## Al1 Cu1 Te2 (Pm), 2D sheet, 3-layer
rVV10 results
energy of cleavage: 0.40 J/m2